Calculated properties

| compound | symmetry | system | theory | distance between Mn and its nearest O neighbour [Å] | radial force constant of the shortest Mn–O pair [eV/Å²] | interatomic distance r_Mn–O (2nd nearest O) [Å] | Mn–O stretching force constant for the 2nd nearest O atom [eV/Å²] | Mn–O distance (3rd nearest O atom) [Å] | Mn–O stretching force constant for the 3rd nearest O atom [eV/Å²] |
|---|---|---|---|---|---|---|---|---|---|
| β-Ga2O3 | C2/m | Mn on Ga's site, octahedral Ga site, neutral, 4 unpaired electrons | r2SCAN meta-GGA | 1.92 | 7.6 | 1.94 | 6.8 | 1.96 | 5.9 |